Simulation summary

[r2SCAN+rVV10] TiB2(10-12) [P6/mmm] on a Cu2MgSiS4(010) [Pmn2_1] substrate: d_min (film–substrate) = 2.10 Å, interfacial dipole = -0.683 eV
[r2SCAN+rVV10] Ir(111)/YVO4(100) (zircon structure): metal–substrate distance = 2.04 Å
[r2SCAN+rVV10 with HSE06 band edges] Al2O3(100) [C2/m]/InP(110) [F-43m] heterointerface: valence band offset ΔE_v (positive if lower in InP) = -2.17 eV, conduction band offset ΔE_c (positive if lower in InP) = 3.09 eV
[r2SCAN+rVV10] MoO2(100) [P4_2/mnm] on a RuB2(001) [Pmmn] substrate: work of separation (WoS) = 1.61 J/m2, d_min (film–substrate) = 2.06 Å, contact potential difference (CPD) = 2.68 eV